| crystal | space group | case | theory | remark | surface energy [J/m2] |
|---|---|---|---|---|---|
| TaV2Ru | F-43m | (110) surface, 6.5 Å film | PET-OMat-S (machine-learned potential) | - | 2.50 |
| AuCaSnY | F-43m | (110)-oriented surface, 12.9 Å film | PET-MAD-S 1.6 (machine-learned potential) | - | 0.82 |
| BNi2Pd | Cmcm | (001)-oriented surface, 13.3 Å film | HSE03 | doubtful: it includes the strain energy of another functional's geometry | 1.91 |
| SbSiV | P4/nmm | (100)-oriented surface, 3.5 Å film | HSE06 hybrid DFT | doubtful: it includes the strain energy of another functional's geometry | 1.17 |
| Co2ZnAl3 | P4/mmm | (110) surface, 8.1 Å film | N12 | doubtful: it includes the strain energy of another functional's geometry | 1.78 |
| Cd3MgS2Se2 | R3m | (11-20)-oriented surface, 4.2 Å film | HSE06 hybrid DFT | - | 0.31 |
| CN2O2Y2 | P-3m1 | (11-20)-oriented surface, 9.2 Å film | HSE06 hybrid DFT | - | 1.03 |
| Sc3Pt4In | R-3m | (10-10) surface, 6.6 Å film | HSE12s | doubtful: it includes the strain energy of another functional's geometry | 1.44 |
| BaLa3 | P4/mmm | (110)-oriented surface, 5.2 Å film | r2SCAN+SOC | - | 0.55 |
| Al4AsPSb2 | Cm | (010)-oriented surface, 10.4 Å film | r2SCAN meta-GGA | - | 0.71 |
| AuNi3Zn2 | P4/mmm | (110)-oriented surface, 7.9 Å film | PET-OMat-S (machine-learned potential) | - | 1.34 |
| N3ScZr2 | P-3m1 | (10-10)-oriented surface, 11.1 Å film | SevenNet-0 (machine-learned potential) | - | 2.51 |